Simulation summary

| crystal | case | method | remark | result |
|---|---|---|---|---|
| the gas-phase oxidative addition Ru(CH2CHCHCH2)(CO)2 + H2O → RuH(CH2CHCHCH2)(OH)(CO)2 | - | CCSD(T)//ωB97X-D3(BJ) | the same calculation in ωB97M-V missed its lab check on transition metals' reaction enthalpies; a species has a lower, rearranged form | enthalpy of reaction at 298 K 11.9 kJ mol⁻¹ |
| gas-phase reaction Hf(MeCp)2(CH3)2 + SiF(OH)(OSiH3)2 → Hf(OSiF(OSiH3)2)(MeCp)(CH3)2 + MeCpH | second reactant: a molecular model of a silanol beside a fluoride; surface modeled: silica; MeCpH: 1-methylcyclopentadiene | ωB97M-V//ωB97X-D3(BJ) | not checked against measurements | enthalpy of reaction at 298 K -16.0 kJ mol⁻¹; Gibbs free energy change for the reaction at 100 °C and 1 bar -22.5 kJ mol⁻¹; Gibbs free energy change for the reaction at 200 °C and 1 bar -23.0 kJ mol⁻¹; Gibbs free energy change for the reaction at 300 °C and 1 bar -23.2 kJ mol⁻¹; Gibbs free energy change for the reaction at 400 °C and 1 bar -23.2 kJ mol⁻¹ |
| the gas-phase protolysis ScCp2Cl + CH3CH2OH → Sc(CH3CH2O)Cp2 + HCl | - | ωB97M-V//ωB97X-D3(BJ) | this method missed its lab check on transition metals' reaction enthalpies | enthalpy of reaction at 298 K 50.7 kJ mol⁻¹; Gibbs free energy change for the reaction at 100 °C and 1 bar 63.5 kJ mol⁻¹; Gibbs free energy change for the reaction at 200 °C and 1 bar 67.4 kJ mol⁻¹; Gibbs free energy change for the reaction at 300 °C and 1 bar 71.2 kJ mol⁻¹; Gibbs free energy change for the reaction at 400 °C and 1 bar 75.1 kJ mol⁻¹ |
| homogeneous gas reaction in which NbH3Cl2 and BH3 swap ligands to yield NbH4Cl and BH2Cl | - | CCSD(T)//ωB97X-D3(BJ) | not checked against measurements | enthalpy of reaction at 298 K 120.0 kJ mol⁻¹ |
| homogeneous gas-phase protolytic reaction between Ta(CH3)2(NH2)Cl2 and NH3 producing Ta(CH3)(NH2)2Cl2 and CH4 | - | r2SCAN-D4//ωB97X-D3(BJ) | the same calculation in ωB97M-V missed its lab check on transition metals' reaction enthalpies | enthalpy of reaction at 298 K -107.9 kJ mol⁻¹ |
| the gas-phase protolysis ScBr2F + HF → ScBrF2 + HBr | - | CCSD(T)//ωB97X-D3(BJ) | the same calculation in ωB97M-V missed its lab check on transition metals' reaction enthalpies | enthalpy of reaction at 298 K -11.4 kJ mol⁻¹ |
| homogeneous gas-phase protolytic reaction between VOCl3 and HI producing VOCl2I and HCl | - | r2SCAN-D4//ωB97X-D3(BJ) | the same calculation in ωB97M-V missed its lab check on transition metals' reaction enthalpies | enthalpy of reaction at 298 K 1.8 kJ mol⁻¹ |
| gas-phase protolysis Mo(N(CH3)2)4 + (CH3)2NNH2 → Mo(CH3N(CH3)NH)(N(CH3)2)3 + HN(CH3)2 | - | ωB97M-V//ωB97X-D3(BJ) | this method missed its lab check on transition metals' reaction enthalpies | enthalpy of reaction at 298 K -7.7 kJ mol⁻¹; Gibbs free energy change for the reaction at 100 °C and 1 bar -4.0 kJ mol⁻¹; Gibbs free energy change for the reaction at 200 °C and 1 bar -3.5 kJ mol⁻¹; Gibbs free energy change for the reaction at 300 °C and 1 bar -3.0 kJ mol⁻¹; Gibbs free energy change for the reaction at 400 °C and 1 bar -2.6 kJ mol⁻¹ |
| gas-phase protolysis YCp3 + HCl → YCp2Cl + CpH | - | PBE0-D3(BJ)//ωB97X-D3(BJ) | the same calculation in ωB97M-V missed its lab check on transition metals' reaction enthalpies | enthalpy of reaction at 298 K -49.6 kJ mol⁻¹ |
| homogeneous gas reaction in which Hf(CH3)2I2 and Al(CH3)3 swap ligands to yield Hf(CH3)3I and Al(CH3)2I | - | CCSD(T)//ωB97X-D3(BJ) | not checked against measurements | enthalpy of reaction at 298 K 33.2 kJ mol⁻¹ |
| homogeneous gas-phase protolytic reaction between Si(OCH3)4 and CH3CH2OH producing Si(OCH2CH3)(OCH3)3 and CH3OH | - | ωB97M-V//ωB97X-D3(BJ) | - | enthalpy of reaction at 298 K -1.6 kJ mol⁻¹; Gibbs free energy change for the reaction at 100 °C and 1 bar -1.6 kJ mol⁻¹; Gibbs free energy change for the reaction at 200 °C and 1 bar -1.5 kJ mol⁻¹; Gibbs free energy change for the reaction at 300 °C and 1 bar -1.4 kJ mol⁻¹; Gibbs free energy change for the reaction at 400 °C and 1 bar -1.3 kJ mol⁻¹ |
| homogeneous gas reaction in which ScBr3 and SiF4 swap ligands to yield ScBr2F and SiBrF3 | - | ωB97M-V//ωB97X-D3(BJ) | not checked against measurements | enthalpy of reaction at 298 K 41.2 kJ mol⁻¹; Gibbs free energy change for the reaction at 100 °C and 1 bar 31.1 kJ mol⁻¹; Gibbs free energy change for the reaction at 200 °C and 1 bar 28.0 kJ mol⁻¹; Gibbs free energy change for the reaction at 300 °C and 1 bar 24.7 kJ mol⁻¹; Gibbs free energy change for the reaction at 400 °C and 1 bar 21.4 kJ mol⁻¹ |
| the gas-phase ligand exchange HfH2Cl2 + AlH3 → HfH3Cl + AlH2Cl | - | PBE0-D3(BJ)//ωB97X-D3(BJ) | not checked against measurements | enthalpy of reaction at 298 K 56.5 kJ mol⁻¹ |
| addition OsO4(g) + SiH2Cl2(g) → OsO3(SiH2ClO)Cl(g) | - | ωB97M-V//ωB97X-D3(BJ) | not checked against measurements | enthalpy of reaction at 298 K 62.0 kJ mol⁻¹; Gibbs free energy change for the reaction at 100 °C and 1 bar 118.5 kJ mol⁻¹; Gibbs free energy change for the reaction at 200 °C and 1 bar 134.6 kJ mol⁻¹; Gibbs free energy change for the reaction at 300 °C and 1 bar 150.8 kJ mol⁻¹; Gibbs free energy change for the reaction at 400 °C and 1 bar 166.9 kJ mol⁻¹ |
| homogeneous gas-phase protolytic reaction between SiH(OCH3)3 and H2 producing SiH2(OCH3)2 and CH3OH | - | r2SCAN-D4//ωB97X-D3(BJ) | - | enthalpy of reaction at 298 K 116.9 kJ mol⁻¹ |
| the gas-phase protolysis Ta((CH3)3CN)(N(CH3)2)3 + CH3OH → Ta((CH3)3CN)(N(CH3)2)2(CH3O) + HN(CH3)2 | - | PW6B95-D3(BJ)//ωB97X-D3(BJ) | the same calculation in ωB97M-V missed its lab check on transition metals' reaction enthalpies | enthalpy of reaction at 298 K -57.1 kJ mol⁻¹ |
| homogeneous gas-phase protolytic reaction between Pt(CH3)(OH)(CO)2 and H2O producing Pt(OH)2(CO)2 and CH4 | - | CCSD(T)//ωB97X-D3(BJ) | the same calculation in ωB97M-V missed its lab check on transition metals' reaction enthalpies | enthalpy of reaction at 298 K 9.3 kJ mol⁻¹ |
| gas-phase protolysis MoCp2Cl2 + N2H4 → Mo(NH2NH)Cp2Cl + HCl | - | PW6B95-D3(BJ)//ωB97X-D3(BJ) | the same calculation in ωB97M-V missed its lab check on transition metals' reaction enthalpies | enthalpy of reaction at 298 K 72.0 kJ mol⁻¹ |
| homogeneous gas-phase protolytic reaction between W(OH)2Cl4 and H2O producing W(OH)3Cl3 and HCl | - | PW6B95-D3(BJ)//ωB97X-D3(BJ) | the same calculation in ωB97M-V missed its lab check on transition metals' reaction enthalpies | enthalpy of reaction at 298 K -4.7 kJ mol⁻¹ |
| the gas-phase ligand exchange WBr5 + SiCl4 → WBr4Cl + SiBrCl3 | - | ωB97M-V//ωB97X-D3(BJ) | not checked against measurements; strong spin-orbit coupling is left out | enthalpy of reaction at 298 K 6.3 kJ mol⁻¹; Gibbs free energy change for the reaction at 100 °C and 1 bar 1.1 kJ mol⁻¹; Gibbs free energy change for the reaction at 200 °C and 1 bar -0.4 kJ mol⁻¹; Gibbs free energy change for the reaction at 300 °C and 1 bar -1.9 kJ mol⁻¹; Gibbs free energy change for the reaction at 400 °C and 1 bar -3.4 kJ mol⁻¹ |
| homogeneous gas reaction in which VCl4 and SiH2Cl2 swap ligands to yield VHCl3 and SiHCl3 | - | PW6B95-D3(BJ)//ωB97X-D3(BJ) | not checked against measurements | enthalpy of reaction at 298 K 40.9 kJ mol⁻¹ |
| homogeneous gas-phase protolytic reaction between SiH2I2 and HBr producing SiHBrI2 and H2 | - | PBE0-D3(BJ)//ωB97X-D3(BJ) | - | enthalpy of reaction at 298 K -72.9 kJ mol⁻¹ |
| formation of Al(CH2)(CH3)2 and HF from Al(CH3)3 and a free F atom via gas-phase abstraction | - | r2SCAN-D4//ωB97X-D3(BJ) | - | enthalpy of reaction at 298 K -161.2 kJ mol⁻¹ |
| gas-phase protolytic ligand exchange between IrCl3 and (CH3)2NNH2 forming Ir(CH3N(CH3)NH)Cl2 and HCl | - | PBE0-D3(BJ)//ωB97X-D3(BJ) | the same calculation in ωB97M-V missed its lab check on transition metals' reaction enthalpies; strong spin-orbit coupling is left out | enthalpy of reaction at 298 K -81.6 kJ mol⁻¹ |